Computed values

[optB86b-vdW] Hf2MgN (Cmcm), on the lattice of Hf2ZnN: density of states within about 0.2 eV of the Fermi level = 0.400 states/eV per atom
[PBEsol] AgScGa (P63/mmc): lowest optical phonon at the zone centre (negative if imaginary) = -36.24 cm⁻¹
[HSE06] Al2Au2S3Se (Cm), with the lattice vectors of Au2Ga2SeS3: theoretical smallest direct gap = 3.299 eV
[PET-OMat-S (machine-learned potential)] RbSnP (P3m1): bulk modulus = 26 GPa
[r2SCAN] HfPt2Ga (P63/mmc), +0.75% biaxial strain in the (11-20) plane: lowest optical phonon at the zone centre (negative if imaginary) = 60.72 cm⁻¹
[PBEsol] BaCaSi4 (C2221): density of states within about 0.4 eV of the Fermi level = 0.232 states/eV per atom, shear modulus (Hill average) = 30.78 GPa, Young's modulus (Hill average) = 79.26 GPa, highest zone-centre vibration of the computed cell = 436.9 cm⁻¹, energy of mixing from BaSi2 and CaSi2 in the P4332 structure = 6.313 meV/atom, Poisson's ratio (Hill average) = 0.287
[PET-OMat-S (machine-learned potential)] Hg2SeTe (R3m), (11-20) biaxial strain, ε_∥ = +4.5%, ε_⊥ = 0: lowest optical phonon at the zone centre (negative if imaginary) = 18.27 cm⁻¹
[LDA (VWN)] HgMg3Pb2S6 (P3m1): theoretical smallest direct gap = 1.202 eV
[SOGGA11] Se7Si5 (C2/m): theoretical band gap = 0.00 eV
[HSE06] CrF6Y (R-3), (0001) in-plane biaxial strain of -4.5%: net magnetic moment = 0.38 μB/atom
[optB88-vdW] niobium diphosphide (C2/m), [010] axis strained uniaxially by +2.4%: theoretical band gap = 0.00 eV
[PET-MAD-S 1.6 (machine-learned potential)] TaW3Ru2 (Cmm2): lowest optical phonon at the zone centre (negative if imaginary) = -110.3 cm⁻¹
[PBEsol] CrAlF6 (R-3) (remark: without LO-TO splitting): highest zone-center phonon frequency = 663 cm-1
[HSE06] AlMg2Zn3 (R-3m), (0001) in-plane biaxial strain of +1.6%: theoretical band gap = 0.00 eV
[LAK] MgZrN2 (I41/amd): theoretical band gap = 1.23 eV
[HISS] CdHg4Se4Te (I-4m2): volume = 29.9 Å³/atom
[r2SCAN] F6InSr (Fm-3m), with the lattice vectors of CaInF6: theoretical band gap = 0.00 eV
[r2SCAN] CdMgS2 (R3m): formation energy = -1.24 eV/atom
[r2SCAN] Ge2SnSi5 (Cm): highest zone-centre vibration of the computed cell = 495.0 cm⁻¹, energy of mixing from GeSi3 and GeSn3 in the Cmme structure = 53.78 meV/atom
[PBEsol] C2GePb2Sn (P3m1): density of states within about 0.2 eV of the Fermi level = 0.447 states/eV per atom, shear modulus (Hill average) = 13.62 GPa, Young's modulus (Hill average) = 38.20 GPa, elastic constant C11 = 122.6 GPa, elastic constant C12 = 46.87 GPa, elastic constant C13 = 43.47 GPa
[r2SCAN] Cu4InZr (F-43m): volume = 14.5 Å³/atom
[PET-OMat-S (machine-learned potential)] BCo2NiY (P4/mmm): shear modulus (Hill average) = 65.20 GPa, Young's modulus (Hill average) = 171.8 GPa, elastic constant C11 = 300.7 GPa, elastic constant C12 = 97.20 GPa, elastic constant C13 = 79.68 GPa, elastic constant C33 = 300.5 GPa
[PBEsol] titanium orthosilicate (I-4), (001) biaxial strain, ε_∥ = +2%, ε_⊥ = 0: energy relative to the unstrained cell = 11.26 meV/atom, mean in-plane stress, positive in tension = 4.500 GPa
[WC] AgPd2Sn (P4/mmm) (remark: doubtful): mean Fermi velocity = 6.654 10⁵ m/s